Calculated properties

- ZrV2B2 [I4/mmm]: GGA-PBEsol density of states within about 0.4 eV of the Fermi energy 0.517 states/eV per atom